Calculated properties

## SnMg4 (Imma, no. 74), Sn-119 Mossbauer data
r²SCAN results
δ(Sn) relative to CaSnO3 or SnO2: 2.13 mm/s
Mössbauer quadrupole splitting of tin: 0.09 mm/s
electric field gradient (EFG) V_zz at tin nuclei: 0.90 ×10²¹ V/m²
tin electric field gradient (EFG) asymmetry parameter: 0.98

## Ba2Te3 (I41/amd)
r2SCAN+rVV10 results
reflectivity at 450 nm: 17 %
reflectivity at 550 nm: 8 %
reflectivity at 633 nm: 22 %
reflectivity at 650 nm: 32 %

## Mn2YCaO6 (Pmn2_1, no. 31)
r2SCAN+U results
modulus of elasticity in shear: 77.8 GPa
elastic modulus: 205 GPa
ν: 0.32
theoretical density: 5.15 g/cc
bulk modulus −V(∂P/∂V): 187 GPa
A_U: 0.41

## Al7Cu16Er6 (Fm-3m, no. 225)
r²SCAN results
V/N: 15.5 Å^3/atom

## C12H10O2S2 (P2_1/c, no. 14)
HSE results
calculated smallest direct gap: 2.67 eV
calculated energy gap including spin-orbit interaction: 2.66 eV

## Pt8Ca3Ge (R3m, no. 160)
r²SCAN results
average Bader charge of Ca: 1.44 e
average Bader charge of Pt: -0.59 e
average Bader charge of Ge: 0.40 e

## Rb2CdP2O6 (R-3m)
r2SCAN shifted to the HSE06 gap results
ordinary-ray index of refraction at a wavelength of 589 nm: 1.72
refractive index for 589 nm light polarised parallel to the c-axis: 1.73

## MgAg3Cl8 (C2/m, no. 12)
r2SCAN+rVV10 results
number of 4d electrons per silver atom in filled states: 9.5
occupied Ag 4d band centre relative to E_F: -3.55 eV
number of 3p electrons per chlorine atom in filled states: 5.5
occupied Cl 3p band centre relative to E_F: -2.76 eV